Ir interstitial in a-SiOCN with 11% H (in the +3 charge state, mean over the most stable site of each cell) was studied in DFT-r2SCAN (remark: the glass is a bond-switching model; charge or spin leaves the guest in some cells), where its electrons lost by Ir according to Bader charge analysis equals -0.05 e and its net magnetic moment (spin) equals 0.7 Bohr magnetons. Ir diffusion by exchange with a vacancy in HfC (Fm-3m, no. 225) (substitutional on the C site, paired with V_C) was studied in DFT-r2SCAN, where its Bader charge on Ir in the most stable configuration equals -1.74 e, its μ(Ir) in the lowest-energy state equals 0 Bohr magnetons, its relaxation volume Ω_rel of the lowest-energy state equals 17.3 Å^3 and its minimum Ir-Hf distance in the ground state equals 2.45 Å. A surface Ir atom (bonded to 9 Ir, and to Cu of the adsorbate; level with the adsorbate-free surface's top heavy atom; one of 3 alike) beside the adsorbed product of the step Cu(acac)2 → Cu(acac)* + acac* on uncovered (111) face of iridium (adsorbed at an areal density of 0.98/nm²) was studied in r²SCAN on r²SCAN+rVV10 geometries (remark: the product may have lower forms), where its ground-state Bader charge of Ir equals -0.10 e and its final-state Bader charge of Ir, including the core-hole charge equals -0.26 e. Within DFT-r2SCAN, cleavage along a (0001) plane doped with Ir at Ru sites in Ru (P63/mmc, no. 194) (Ir coverage 3.95 atoms nm⁻² or 1 per 4 primitive 1×1 cells of the plane, no net cell charge, cut through a 2.13 Å interlayer gap, Ir embedded in the bulk before separation) is found to have a QTAIM atomic charge q(Ir) of -0.41 e and a shortest Ir-Ru interatomic distance of 2.648 Å. Ir diffusion by exchange with a vacancy in TiSi2 (Fddd, no. 70) (Ir substituting for Si with an Si vacancy as the initial state, lowest-energy solute-vacancy complex placing Ir on an Ti site, a < b < c setting) was studied in DFT-r2SCAN, where its Bader charge on Ir in the most stable configuration equals -1.65 e, its μ(Ir) in the lowest-energy state equals 0 Bohr magnetons, its relaxation volume Ω_rel of the lowest-energy state equals -2.3 Å^3, its minimum Ir-Si distance in the ground state equals 2.43 Å and its minimum Ir-Ti distance in the ground state equals 2.63 Å. Within DFT-r2SCAN, the point defect Ir_{Ag} in Ag (Fm-3m, no. 225) is found to have a QTAIM atomic charge q(Ir) of -0.45 e, an Ir site moment, m(Ir) of 0 Bohr magnetons and a shortest Ir-Ag interatomic distance of 2.86 Å.